{"formula": "BaCdH2O2At2", "sg": "Cm", "xc": "HSE06", "calculated Eg [eV]": 2.83}
{"formula": "BeCdSSe", "sg": "Pmm2", "xc": "HSE06", "calculated Eg [eV]": 2.54}
{"formula": "Ba₂Mg₂As₂O", "sg": "I4/mmm", "xc": "r2SCAN0", "calculated Eg [eV]": 1.81}
{"formula": "Ca₆Mg₃AgAu₂ intermetallic", "sg": "Cmmm", "xc": "HSE06", "calculated Eg [eV]": 0.00}
{"formula": "double perovskite MgLa₂GeO₆", "case": "at 10 GPa", "xc": "GW (G₀W₀@HSE06)", "calculated Eg [eV]": 6.76}
{"formula": "body-centered cubic Mo", "case": "+1.6% biaxial strain in the (110) plane, other dimensions held", "xc": "HSE06", "calculated Eg [eV]": 0.00, "expt.": "unstrained Mo (Im-3m): band gap = 0 eV (a metal, no gap)"}
{"formula": "Mg2Si", "sg": "Fm-3m", "xc": "HSE06", "calculated Eg [eV]": 0.58, "expt.": "band gap = 0.77 eV (antifluorite, 0 K)"}
{"formula": "gamma′-Ni3Al", "sg": "Pm-3m", "xc": "SOGGA", "calculated Eg [eV]": 0.00, "expt.": "band gap = 0 eV (Cu3Au type, a metal, no gap)"}